How well do first-principles methods describe KS (P-62m)?

Lattice constant a
- calculated, r2SCAN: 8.51 Å
- calculated, PBEsol: 8.456 Å
- calculated, PBE: 8.583 Å
- expt.: 8.49 Å (Na2O2 type, X-ray diffraction)